Calculated properties

compound; symmetry; case; theory; remark; result
Ba2Gd2Cu2Ti2O11; Pmc21; -; r2SCAN+U; the magnetic order is undecided; "largest atomic moment 6.89 μB; magnetisation 0.00 T; lead of parallel spins over the best other order -88 meV per magnetic atom"
CaZn2Si4As6; P3; -; r2SCAN; -; static dielectric constant 16
magnesium silver antimonide (MgAgSb); I-4c2; (110)-oriented surface; r2SCAN+rVV10; perhaps lowered by a distortion; surface energy 0.7 J/m2
Bi2HgSe2S2; R-3m; -; Meep, on r2SCAN+D4 with the gap of HSE06; -; "wire-grid extinction ratio at 365 nm 48.3 dB; wire-grid transmittance at 365 nm 58 %"
titanium digermanide (TiGe2); P6222; -; PBEsol; -; formation energy -0.5 eV/atom
Cs2Nb(O2)F5(110); Fmm2; -; r2SCAN+rVV10; -; surface energy 0.2 J/m2
PdAuTlPb; P3m1; -; PBEsol; -; "density 13.11 g/cm³; energy above competing phases 38 meV/atom; states at Fermi level 0.50 per eV per atom"
CaGe3Se4; Cm; -; B3LYP; -; net magnetic moment 0.0 μB/atom